Calculated properties

| Formula | Symmetry | System | Method | Remark | Result | lab value |
|---|---|---|---|---|---|---|
| NiAu2Zn | I-4m2 | - | DFT (PBEsol) | - | ρλ perpendicular to the c-axis 14.07 10⁻¹⁶ Ω m²; ρ$_{0λ}$ along c 6.958 10⁻¹⁶ Ω m² | - |
| Bi$_2$S$_3$ (bismuth sulfide) | R-3c | +0.8% uniaxial strain along [0001] | DFT (PBEsol) | - | calculated E$_{gap}$ 0.91 eV | unstrained Bi2S3 (Pnma): band gap 1.3 eV (298 K) |
| BaSrCa2Pt | P4/mmm | - | PET-OMat-S (machine-learned potential) | - | volume 40.7 Å³ per atom | - |
| TiNbZn$_2$ intermetallic | P4/mmm | - | hybrid DFT (HSE06) | - | DOS within ~0.2 eV of E$_F$ 0.472 states/eV per atom; average Fermi velocity 5.473 10⁵ m/s | - |
| In4AlP4As | Imm2 | - | DFT (PBEsol) | - | orientationally averaged effective hole mass (harmonic average) 0.147 m0; shear modulus (VRH average) 32.94 GPa; Young's modulus (Voigt–Reuss–Hill average) 85.10 GPa; isotropic Poisson ratio (VRH) 0.292; Vickers hardness (empirical model) 4.974 GPa | - |
| cubic CeAu2Al intermetallic | Fm-3m, No. 225 | fixed CeAu2In cell | PBEsol+SOC | - | calculated E$_{gap}$ 0.00 eV | - |
| Mg$_4$Pd$_2$GaAl intermetallic | P-6m2 | - | optB86b-vdW | - | DOS within ~0.2 eV of E$_F$ 0.320 states/eV per atom | - |
| L10 FePt | P4/mmm | at 12 GPa | DFT (PBEsol) | without LO-TO splitting | highest phonon wavenumber at q = 0 (without LO–TO splitting) 266 cm-1 | - |
| La2PtPb3 | Imm2 | - | DFT (r2SCAN) | without LO-TO splitting | highest phonon wavenumber at q = 0 (without LO–TO splitting) 133 cm-1 | - |
| V$_2$CuGa intermetallic | P4/mmm | - | AM05 | - | volume 12.6 Å³ per atom | - |
| RbCdBiI$_6$ (rubidium cadmium bismuth iodide) | P312 | at 4.5 GPa | hybrid DFT (HSE06) | - | calculated E$_{gap}$ 3.28 eV | - |
| Be$_2$S$_2$SeTe$_3$Zn$_4$ | C2 | - | DFT (r2SCAN) | - | electron band mass 0.21 m0 | - |
| CrGe2 | P6222 | - | PBE0 | - | calculated direct band gap 1.953 eV | - |
| Ti3NbCN3 | P4mm | - | DFT (r2SCAN) | - | E$_{form}$ -1.56 eV atom⁻¹ | - |
| Sn2SSeTe2 | P3m1 | +2% biaxial strain in the (0001) plane | r2SCAN+D3(BJ) | - | DOS within ~0.2 eV of E$_F$ 0.193 states/eV per atom; E$_{strain}$ 6.623 meV/atom; half-trace of the in-plane stress tensor (compression negative) 1.806 GPa | - |
| Ca1 Co1 Fe1 Si2 | I-4m2 | - | DFT (LDA) | - | DOS within ~0.4 eV of E$_F$ 0.636 states/eV per atom; mixing enthalpy with respect to I4/mmm CaFe$_2$Si$_2$ and I4/mmm CaCo$_2$Si$_2$ -10.39 meV/atom | - |